Computed values

Task: estimate the OFR2 result for RuCoNi$_2$Al$_4$ in Amm2.
Answer: net magnetization 0.10 Bohr magnetons per atom

Q: What does DFT-PBEsol give for Fe$_2$AlSe$_2$ in I4/mmm?
A: The net magnetization is 1.12 Bohr magnetons per atom.

Task: estimate the rSCAN result for trirutile-type NiTa$_2$O$_6$.
Answer: net magnetization 0.23 Bohr magnetons per atom

Q: What does DFT-PBEsol give for FeRhAg in P4/nmm (remark: not the ground state)?
A: The net magnetization is 0.91 Bohr magnetons per atom.

Task: estimate the DFT-HSE06 result for SrPbLa₂CoTe₂O₁₂ in R3, rhombohedral (with the lattice vectors of BaSrLa₂CoTe₂O₁₂).
Answer: net magnetization 0.16 Bohr magnetons per atom

Q: What does r2SCAN+rVV10 give for MnFeSe$_2$ in P$\bar{4}$m2?
A: The net magnetization is 1.02 Bohr magnetons per atom.

Task: estimate the SCAN+rVV10 result for HgMnCl6 in C2/m.
Answer: net magnetization 0.38 Bohr magnetons per atom

Task: estimate the DFT-PBEsol result for Ni$_2$Co$_7$ in Immm.
Answer: net magnetization 1.40 Bohr magnetons per atom

Task: estimate the DFT-r2SCAN result for Fe$_5$Ni$_3$ in I4/mmm.
Answer: net magnetization 2.11 Bohr magnetons per atom
In experiments on Fe0.625Ni0.375 (alloy), the saturation moment per atom is 1.914 μB (2 K, mean moment, mainly fcc).

Task: estimate the rVV10 result for Fe2CrCSn in P4/mmm (+2% biaxial strain in the (001) plane, other dimensions held).
Answer: net magnetization 0.81 Bohr magnetons per atom

Task: estimate the DFT-r2SCAN result for Ti2CoN2 in I4/mmm (remark: doubtful).
Answer: net magnetization 0.15 Bohr magnetons per atom

Q: What does LDA (VWN) give for VCu$_3$ in Pm$\bar{3}$m (cell parameters taken from VIr$_3$)?
A: The net magnetization is 0.74 Bohr magnetons per atom.

Task: estimate the optB86b-vdW result for Hf2MnAu9 in P4/mmm.
Answer: net magnetization 0.38 Bohr magnetons per atom

Task: estimate the DFT-PBEsol result for LaV$_2$O$_6$ in C2/m (cell parameters taken from ScV$_2$O$_6$).
Answer: net magnetization 0.11 Bohr magnetons per atom

Task: estimate the PBEsol+U+SOC result for BeMnO2 in I-42d (on the lattice of BeMgO2).
Answer: net magnetization 1.25 Bohr magnetons per atom

Q: What does DFT-HSE06 give for RbVS$_2$ in R$\bar{3}$m?
A: The net magnetization is 0.50 Bohr magnetons per atom.

Task: estimate the DFT-PBEsol result for L12-ordered Fe$_3$Pt (+4.5% strain along [110], no Poisson relaxation).
Answer: net magnetization 2.16 Bohr magnetons per atom
As measured, unstrained Fe3Pt (Cu3Au (L1_2) type, ordered, Pm-3m) has a saturation moment per atom of 2.2 μB (extrapolated to 0 K, magnetization).

Task: estimate the DFT-PBEsol result for MnFeSn in Pnma (-2.4% biaxial strain in the (001) plane).
Answer: net magnetization 1.58 Bohr magnetons per atom

Q: What does TM give for FePtPd$_3$Ir$_3$ in Pmm2 (uud spin arrangement)?
A: The net magnetization is 0.15 Bohr magnetons per atom.

Q: What does DFT (LDA) give for AmSb in R-3m?
A: The net magnetization is 0.00 Bohr magnetons per atom.

Q: What does r2SCAN+SOC give for KMnBr$_6$ in R$\bar{3}$?
A: The net magnetization is 0.35 Bohr magnetons per atom.

Task: estimate the DFT (LDA) result for Ti5FeZn4 in P4/mmm (on the lattice of Zr5FeZn4).
Answer: net magnetization 0.05 Bohr magnetons per atom

Q: What does DFT (LDA) give for RbSbV$_2$O$_6$ in I$\bar{4}$2m?
A: The net magnetization is 0.05 Bohr magnetons per atom.

Q: What does r2SCAN+rVV10 give for TiMnTe$_4$ in C2/m (-0.8% equibiaxial strain in (100))?
A: The net magnetization is 0.56 Bohr magnetons per atom.

Q: What does OFR2 give for TiFeB2 in P21/c?
A: The net magnetization is 0.45 Bohr magnetons per atom.

Q: What does DFT (LDA) give for Ni$_7$Pd$_2$ in P$\bar{3}$1m?
A: The net magnetization is 0.57 Bohr magnetons per atom.

Task: estimate the OFR2 result for MgVN$_2$ in P6$_3$/mmc.
Answer: net magnetization 0.21 Bohr magnetons per atom

Task: estimate the DFT-HSE06 result for Co$_3$CuNi$_4$ in Cm (-1.5% equibiaxial strain in (001)).
Answer: net magnetization 1.14 Bohr magnetons per atom

Q: What does DFT-r2SCAN give for CrAs$_2$S$_4$ in P$\bar{1}$?
A: The net magnetization is 0.00 Bohr magnetons per atom.

Q: What does DFT-PBEsol give for Pd$_2$Ni$_2$Al in I4/mmm?
A: The net magnetization is 0.20 Bohr magnetons per atom.

Task: estimate the DFT-r2SCAN result for LaNi$_4$Ag in F$\bar{4}$3m (cell parameters taken from LaPt$_4$Ag).
Answer: net magnetization 0.27 Bohr magnetons per atom

Q: What does DFT-PBEsol give for RhCo5Ir3 in Imm2 (remark: doubtful)?
A: The net magnetization is 0.15 Bohr magnetons per atom.